Calculated properties

CoMoNb2 (110) in P4/mmm, slab thickness = 8.9 Å by PBEsol => magnetic moment per atom 0.11 μB/atom
SnCrO4 in I-4m2 by HSE06 => magnetic moment per atom 0.33 μB/atom
Fe2Nb2O7 in C2/m by HSE06 => magnetic moment per atom 0.73 μB/atom
PdFeYSi2 (100) in I-4m2, slab thickness = 7.9 Å by HISS => magnetic moment per atom 0.47 μB/atom
eta-Mn3N2 (101), slab thickness = 5.4 Å by PBEsol (remark: not the ground state; doubtful: the cells may be in different spin or electronic states, so their differences needn't come from the stated change) => magnetic moment per atom 0.15 μB/atom
NiPtCoFe (100) in I-4m2, slab thickness = 3.7 Å by HSE06 (remark: doubtful: the cells may be in different spin or electronic states, so their differences needn't come from the stated change) => magnetic moment per atom 1.77 μB/atom
UCuSb2 in P4/nmm, (100) surface, 6.4 Å film by r2SCAN => magnetic moment per atom 0.66 μB/atom
Sn2IrMn2Sc3Ge in Pm by PBEsol => magnetic moment per atom 0.64 μB/atom
PtIr2Fe in I-4m2 by HISS => magnetic moment per atom 1.04 μB/atom
NiCo (001) in C2/m, slab thickness = 15.1 Å by PBEsol => magnetic moment per atom 1.17 μB/atom
Ni3Pt4Fe2 in C2/m by HSE06 => magnetic moment per atom 1.23 μB/atom
MnNaRb2F6, (100) slab, thickness of about 12 Å, with substitution of the outermost F by Cl by HSE12 => magnetic moment per atom 0.40 μB/atom
MnAsS4 in C2/m by r2SCAN => magnetic moment per atom 0.38 μB/atom
Nb5Cr4Fe in P4/mmm by PBEsol => magnetic moment per atom 0.04 μB/atom
Au3Mn (0001) in P63/mmc, slab thickness = 11.7 Å by r2SCAN (remark: not the ground state) => magnetic moment per atom 1.17 μB/atom
USi (010) in Pnma, slab thickness = 7.0 Å by LDA => magnetic moment per atom 0.20 μB/atom